tetragonal O<sub>6</sub>PbSr<sub>2</sub>Zr in P4/m was studied in DFT-PBEsol, where its crystallographic density D<sub>x</sub> equals 6.651 g/cm^3, its average nearest-neighbour interatomic distance equals 2.194 Å, its lattice parameter a equals 5.792 Å, its c-axis length equals 4.240 Å and its ⟨d⟩ from the Pb site to its 6 NNs equals 2.144 Å. Within optB88-vdW, rhombohedral Cl<sub>6</sub>FeTi in R3 is found to have a largest local magnetic moment (spin contribution) of 3.557 μ_B.